[optB86b-vdW] tetragonal BaSrTi2O6 (I4mm, tetragonal): electron effective mass = 0.63 m_e
[PET-OMat-S (machine-learned potential)] tetragonal SiPb (I-4m2, tetragonal): volume per atom = 24.5 Å^3/atom